Calculated properties

crystal, case, functional, remark, summed spin population Σρ(Cu) [electrons], summed spin population Σρ(Hf) [electrons], summed spin population Σρ(O) [electrons], summed spin population Σρ(Si) [electrons]
zircon-type hafnium orthosilicate, "Cu atom occupying a Hf lattice site (Cu_Hf), charge +1, spin 2, about C1 symmetry", HSE, "a lower, rearranged state exists", 1.07, -0.02, 2.97, -0.02